1. bare RuAl (110) substrate, surface Ru atom (bonded to 6 Al and 4 Ru, and to O of the adsorbate; 0.1 Å above the adsorbate-free surface's top heavy atom) beside intact adsorbed CO2, coverage 1.00 per nm²: PBEsol ΔSCF on r2SCAN+rVV10 geometries (remark: its lab check passed, but had no case like this) ruthenium 3d5/2 core-electron binding energy shift (ΔCEBE) from the same level in the substrate 0.19 eV